Calculated properties

Compound	Symmetry	Case	Functional	Remark	Result
ZrRu2Sn	P4/mmm	neutral Sn vacancy, 32-atom cell, from the pure elements	r2SCAN+SOC	doubtful	formation energy 3.86 eV
Bi2Sb4Se9	P-1	-	r2SCAN+D3(BJ)	-	volume 27.8 Å³ per atom
InNbHf	No. 107	-	OFR2	-	density of states within about 0.2 eV of the Fermi level 1.071 states/eV per atom; mean Fermi velocity 2.309 10⁵ m/s
Zr₂Ni₂Ge₃(110) surface	No. 63	film 7.6 angstroms in thickness	LDA	-	work function 3.81 eV
AlW₄Nb₅	No. 123	neutral antisite Al on the W sublattice (14-fold site), 40-atom host supercell, chemical potentials taken from the elemental phases	optB86b-vdW	doubtful: it includes the strain energy of another functional's geometry	formation energy 0.07 eV
Ti₅NbC₆	No. 10	-	HISS	-	density of states within about 0.4 eV of the Fermi level 0.132 states/eV per atom
ordered CdS₀.₅Se₀.₅(112̄0) surface	No. 156	film 4.2 angstroms in thickness	r2SCAN	-	electron affinity 3.63 eV
CsSrCl3	P4/mbm	-	r2SCAN	-	volume 35.5 Å³ per atom
Ta2Zn3Al3	Pmmm	-	r2SCAN	-	lattice constant a 3.925 Å; lattice constant b 3.958 Å; lattice constant c 7.762 Å
Ba₄O₃	No. 215	Ca dopant on a Ba site, 1/16 substitution	r2SCAN	-	substitution energy -0.20 eV
CuBa₂Ge₂O₇	No. 113	-	PBEsol	-	largest spin moment on one atom 0.607 μB
NiTiSi₂(100) surface	No. 129	film 10.7 angstroms in thickness	LDA	-	work function 4.68 eV
ScVO₄ (scandium vanadate)	No. 63	Sn dopant on a vanadium site, 1/6 substitution	r2SCAN+rVV10	-	net spin moment of the cell 1 μB; largest spin moment on one atom 0.369 μB
ZnLa₂Ca(001) surface	No. 71	film 18.4 angstroms in thickness	r2SCAN	-	mean distance to the nearest neighbour 3.158 Å; distance between the film's outermost nuclei 17.47 Å; shortest distance between two atoms 3.037 Å
WTa₅As₆	No. 38	-	MS-B86bl	-	density of states within about 0.4 eV of the Fermi level 0.486 states/eV per atom
Pt₄Rh₅Ir	No. 123	Ag dopant on a Rh site (site 2 of 3), 20% Ag substitution	r2SCAN	-	density of states within about 0.4 eV of the Fermi level 1.253 states/eV per atom
ordered Mg₀.₅Hg₀.₅I	No. 194	-	PBEsol	-	mean electronic relative permittivity 3.853; long-wavelength refractive index (mean over directions) 1.963
Cs₂H₄AsPO₈	No. 5	-	HSE06	-	formation energy -1.70 eV per atom
In7P6As	P1	neutral In vacancy (site 1 of 7), 28-atom cell	r2SCAN	doubtful: the moment doesn't fit the electron count, so bands are partly filled on this k-mesh	computed widest gap near the Fermi level 0.753 eV; computed gap between filled and empty levels 0.000 eV
NiRhMg₂Sb₂	No. 15	Bi dopant on a Sb site, 1/8 substitution	PBEsol	-	density of states within about 0.4 eV of the Fermi level 0.566 states/eV per atom
CuO₂Br(112̄0) surface	No. 166	film 4.7 angstroms in thickness	PBEsol	-	density of states within about 0.2 eV of the Fermi level 0.767 states/eV per atom; spin polarisation near the Fermi level -1.44 %; largest spin moment on one atom 0.181 μB
Co₇Fe	No. 187	Al dopant on a Co site (site 3 of 4), 14.3% Al substitution	HSE06	doubtful: the run may have ended in a false, metastable or unconverged electronic or spin state	density of states within about 0.4 eV of the Fermi level 0.265 states/eV per atom; spin polarisation near the Fermi level -16.07 %; net spin moment of the cell 14.71 μB; largest spin moment on one atom 3.193 μB
BiSnIn(112̄0) surface	No. 156	film 3.4 angstroms in thickness	PBEsol	-	surface energy 0.45 J/m²
SnPd₄Mg₅(110) surface	No. 123	film 8.8 angstroms in thickness	PBEsol	-	work function 4.06 eV